Calculated properties

At the OFR2 level, a neutral W vacancy in SrW4O12 (Im-3m) (34-atom cell, from the pure elements) (remark: doubtful: it includes the strain energy of another functional's geometry) shows an E_form of 12.6 eV. At the PET-OMAD-S (machine-learned potential) level, a neutral missing Si atom (v_Si) (5-fold site) in Ca2Rh4AlSi3 (P-4m2, no. 115) (40-atom cell, from the pure elements) shows an E_form of 3.4 eV.